Be-substituted BAs (F-43m, B-site dopant fraction 3.12%, dopant concentration 1.1×10²¹ cm⁻³) (neutral dopants in a periodic supercell, lattice constants fixed at the undoped r2SCAN values, -43m site symmetry) was studied in r²SCAN (remark: not checked against measurements), where its mean nearest-neighbor distance of Be equals 2.131 Å, its displacement of Be from the lattice site equals 0.00 Å and its mean nearest-neighbor distance of the replaced atom in the undoped host equals 2.072 Å.
AlAs (F-43m) with Be on 6.25% of the Al sites (1.4×10²¹ cm⁻³) (periodic array of neutral dopants, at the undoped r2SCAN lattice, site symmetry -43m) was studied in r²SCAN (remark: not checked against measurements), where its mean nearest-neighbor distance of Be equals 2.316 Å, its displacement of Be from the lattice site equals 0.00 Å and its mean nearest-neighbor distance of the replaced atom in the undoped host equals 2.459 Å.